{"compound": "VNiLa2O6", "space_group": "R-3", "method": "HSEsol", "remark": "not the ground state", "total magnetic moment per atom [μB/atom]": 0.30}
{"compound": "ordered ZrFe4Si0.5Ge1.5", "space_group": "Amm2", "system": "spin-paired calculation", "method": "HSE", "average volume per atom [Å^3/atom]": 12.6}
{"compound": "ordered In0.25Al0.75P", "space_group": "Amm2", "system": "+1% biaxial strain parallel to (100)", "method": "GGA-PBEsol", "cell length a [angstrom]": 3.913, "b-axis lattice constant [angstrom]": 7.958, "c-axis length [angstrom]": 11.24, "theoretical density [g/cc]": 3.032, "mean distance to the closest neighbouring atom [angstrom]": 2.396, "shortest bond length from P to its first coordination sphere [angstrom]": 2.362}
{"compound": "AlPt2Mn", "space_group": "Cmmm", "method": "HSE", "remark": "not the ground state", "average volume per atom [Å^3/atom]": 14.8}
{"compound": "LaLuO3", "space_group": "P3m1", "system": "-1.6% biaxial strain in the (11-20) plane", "method": "r²SCAN", "average electron effective mass [mₑ]": 1.15}
{"compound": "Co5Al2In", "space_group": "Cmmm", "method": "PBEsol+DMFT", "maximum dynamically screened moment of a d shell in the paramagnetic state [Bohr magnetons]": 1.680, "maximum instantaneous local moment of a d shell [Bohr magnetons]": 1.903, "quasiparticle mass renormalization": 3.754}
{"compound": "AgCuMgSiS4", "space_group": "I-4", "method": "TASK", "calculated direct gap Eg,dir [eV]": 2.914}
{"compound": "In2YRbBr6", "space_group": "R3", "system": "+1.6% biaxial strain parallel to (10-10)", "method": "GGA-PBEsol", "calculated direct gap Eg,dir [eV]": 2.914}
{"compound": "HfTi3Si2C6", "space_group": "P3m1", "method": "PBEsol+DMFT", "calculated energy gap [eV]": 0.79}
{"compound": "Mn2CaK2Te4", "space_group": "Cm", "method": "PET-OMat-S (machine-learned potential)", "K0 [GPa]": 19}
{"compound": "Ca4Al2Ge2AsP", "space_group": "Pm", "method": "MACE-MPA-0 (machine-learned potential)", "K0 [GPa]": 46}
{"compound": "Zr4NiGaN2", "space_group": "P-6m2", "system": "-1.5% biaxial strain in the (0001) plane", "method": "r²SCAN", "DOS within ~0.2 eV of EF [states/eV per atom]": 0.666, "E_strain [meV per atom]": 5.314, "average of the two in-plane principal stresses (tension taken as positive) [GPa]": -4.087}
{"compound": "NiPt3Te4", "space_group": "Fmmm", "method": "PBEsol+DMFT", "maximum dynamically screened moment of a d shell in the paramagnetic state [Bohr magnetons]": 0.229, "maximum instantaneous local moment of a d shell [Bohr magnetons]": 0.939, "quasiparticle mass renormalization": 1.274}
{"compound": "CuMnZr2", "space_group": "Immm", "method": "GGA-PBEsol", "DOS within ~0.4 eV of EF [states/eV per atom]": 0.878, "E − E(P4/mmm order, 33% unlike pairs) [meV per atom]": 22.16}
{"compound": "ordered BaTe0.75S0.25", "space_group": "Pm-3m", "method": "HSE06@PBE", "calculated direct gap Eg,dir [eV]": 2.387}
{"compound": "AlFe2Hf", "space_group": "P4/mmm", "system": "P4/mmm chemical order, 33% hetero-pairs", "method": "r²SCAN", "total magnetic moment per atom [μB/atom]": 0.54}
{"compound": "Ti5Te4", "space_group": "I4/m", "system": "at 1 GPa", "method": "r²SCAN", "relative change in volume ΔV/V0 [%]": -1.389}
{"compound": "GaCa", "space_group": "Pnma", "method": "GGA-PBEsol", "DOS within ~0.2 eV of EF [states/eV per atom]": 0.647, "Hill shear modulus [GPa]": 25.79, "Hill-averaged Young's modulus [GPa]": 63.90, "Poisson's ratio (Hill)": 0.239, "longitudinal sound speed in the polycrystalline material [km/s]": 4.590, "transverse elastic wave velocity in the polycrystal [km/s]": 2.688}
{"compound": "Ni4Co", "space_group": "I4/m", "method": "HISS", "calculated energy gap [eV]": 0.00}
{"compound": "Sr2Ca2MgCdP4", "space_group": "Cm", "system": "+2% uniaxial strain along [100]", "method": "GGA-PBEsol", "average electron effective mass [mₑ]": 0.35}
{"compound": "C10H4F2O2S", "space_group": "Pnma", "system": "under 1.5 GPa", "method": "HSE06+D3", "calculated energy gap [eV]": 4.26}
{"compound": "PbIn3Ru2", "space_group": "Pmna", "method": "GGA-PBEsol", "longitudinal sound speed in the polycrystalline material [km/s]": 4.263, "transverse elastic wave velocity in the polycrystal [km/s]": 2.339, "ΘD (elastic) [K]": 279.9}
{"compound": "In2Ni3AgZr2", "space_group": "P-4m2", "system": "+3% [001] uniaxial strain", "method": "rev-vdW-DF2", "DOS within ~0.2 eV of EF [states/eV per atom]": 0.683}
{"compound": "InCsI3", "space_group": "R-3", "system": "+0.75% biaxial strain parallel to (0001)", "method": "GGA-PBEsol", "average volume per atom [Å^3/atom]": 43.8}